Simulation summary

compound & space group & case & theory & remark & result \\
\hline
AuGaO2 & R-3m & - & r²SCAN+rVV10 & - & calculated band gap 0.2 eV \\
PtBaRaK & No. 156 & (0001) surface plane & r²SCAN+rVV10 & - & surface energy 0.2 J/m2 \\
Ni$_4$Ce$_3$Si$_4$ & No. 71 & - & DFT (r2SCAN) & - & density 6.71 g/cm³; energy above competing phases -1 meV/atom; cohesive energy 5.25 eV/atom; states at Fermi level 0.96 per eV per atom \\
W$_3$K$_2$P$_3$ & No. 187 & (11$\bar{2}$0) surface plane & DFT-PBE & - & work function 3.3 eV \\
HfPbO$_3$ & No. 161 & O-site vacancy & r²SCAN, against HSE06's band edges & - & defect's donor level, below the conduction-band bottom 1.27 eV; defect's acceptor level, above the valence-band top 3.50 eV; defect's deepest level, from the nearer band edge 1.27 eV \\
Al$_2$BaSi$_2$ & No. 139 & - & DFT (r2SCAN) & - & formation energy -0.4 eV/atom \\
Li2Pd & P6/mmm & (11-21) surface & DFT (r2SCAN) & - & surface energy 0.8 J/m2 \\
ThSrI$_6$ & No. 163 & - & r²SCAN+rVV10 & - & volume 47 Å³/atom \\
TiHgO$_3$ & No. 167 & (01$\bar{1}$5) surface plane & band alignment in G0W0 (on r²SCAN's bands) & - & ionisation energy by G0W0 6.89 eV; electron affinity by G0W0 at the most stable face 4.30 eV \\
KLuO2 & R-3m & - & DD-r²SCANH with spin-orbit coupling & - & calculated band gap 6.9 eV \\
SnSe grown in a hydrogen ambient (10^−2 bar, 300 °C, anion share 1) with Na at a doping level of 10^18.5 cm⁻³ and given a post-growth anneal at 250 °C & - & - & VASP (PBEsol with hybrid band edges) & in holes, at the solubility limit & log10 of the doping limit per cm³ 19.42 \\
Ni$_4$Y$_3$Si$_4$ & No. 139 & - & DFT (r2SCAN) & - & density 5.66 g/cm³; cohesive energy 5.34 eV/atom; states at Fermi level 0.683 per eV per atom \\
solid solution of 5 mol% WS$_2$ in MoS$_2$, Ta-doped at a level of 10^20.6 cm⁻³, grown under hydrogen (10^−4 bar, 800 °C, anion share 1) and thermally annealed at 675 °C & - & - & our DFT code (r²SCAN) & hydrogen from H2 or its compound with the anion, whichever gives it the lower chemical potential & log10 of the holes per cm³ 20.60; log10 of the solubility per cm³ 20.39; supersaturation 0.123 eV \\
USbAs & P4/nmm & - & DFT (r2SCAN) & - & calculated band gap 0.0 eV \\
MoSe2, doped with 10^20.7 cm⁻³ Nb, grown at 1100 °C with anion share 0.8 & - & - & VASP (PBEsol) & - & log10 of the holes per cm³ 20.70; acceptor level 0.0840 eV; log10 of the solubility per cm³ 21.15; supersaturation -0.327 eV \\
Rh$_3$Os$_2$Ti$_4$Li$_2$ & No. 139 & - & r²SCAN+rVV10 & - & volume 14 Å³/atom \\